At the r2SCAN level, the (001) surface of TiTa2W8 (C2/m) (13.7 Å film) shows a surface energy σ of 3.77 J m⁻².
According to rVV10, Va_{Br} (q = 0) (site 3 of 4) in TcBr3 (Pmmn) (32-atom cell, Br-rich) has an energy of formation of 2.53 eV.